First-principles data

N on O's site near the interface of amorphous Al2O3 on amorphous InGa3Zn2O8, 0.7 Å into the amorphous Al2O3 from interface 1, at a site bonded to 3 Al / TASK (remark: one site in one model; a metastable level in HSE06; includes a wider rearrangement of the stack; not converged with the cell's size; an unsure charge correction; its depth differs with its charge; the same calculation in HSE06 missed its lab check) / defect level (+4/+3) above E$_V$ of a-InGa$_3$Zn$_2$O$_8$ 1.24 eV
Zn on Hf's site near the interface of amorphous HfO2 on amorphous InGa3Zn2O8, 5.6 Å into the amorphous HfO2 from interface 2, at a site bonded to 7 O / DFT-HSE06 (remark: one site in one model; the glass itself may hold the carrier; includes a wider rearrangement of the stack; involves a charge at which the stack's own anions bond to each other; not converged with the cell's size; this method missed its lab check) / defect level (+2/0) above E$_V$ of a-InGa$_3$Zn$_2$O$_8$ 0.91 eV / thermodynamic transition level (+2/0), energy below the conduction band minimum of amorphous InGa$_3$Zn$_2$O$_8$ 1.95 eV / defect level (+2/0) above E$_V$ of a-HfO$_2$ 0.80 eV / thermodynamic transition level (+2/0), energy below the conduction band minimum of amorphous HfO$_2$ 4.75 eV